Computed values

PtPd4Mn in P2/m, No. 10
functional: DFT-r2SCAN
ρλ along the worst axis: 12.9 ×10⁻¹⁶ Ω m²

PdZr6C4 in Cmcm, No. 63
functional: DFT-r2SCAN
ρλ along the worst axis: 58.4 ×10⁻¹⁶ Ω m²

Ir3Zr5Y2 in Cmc21, No. 36
functional: DFT-r2SCAN
ρλ along the worst axis: 47.8 ×10⁻¹⁶ Ω m²

AuAgBa2 in P21/m, No. 11
functional: DFT-r2SCAN
ρλ along the worst axis: 36.9 ×10⁻¹⁶ Ω m²